Calculated properties

TM gives tetragonal ordered Ga₀.₂Al₀.₈P [I4̄] (remark: doubtful) an electron effective mass of 0.33 m_e.

LDA (VWN) predicts that SnBiO2I [I4mm] has an electron effective mass of 0.24 m_e.

LDA gives Ga2TeSe [Pm] (remark: doubtful) an electron effective mass of 0.25 m_e.

GGA-PBEsol gives tetragonal SnCaBa [P4/nmm] an electron effective mass of 0.14 m_e.